First-principles data

At the r2SCAN+rVV10 level, HfSn3O8 in I-42m (remark: doubtful: the cell and its end members may not have kept one structure) shows a mixing enthalpy with respect to P42/nmc HfO₂ and P42/nmc SnO₂ of -10.06 meV atom⁻¹.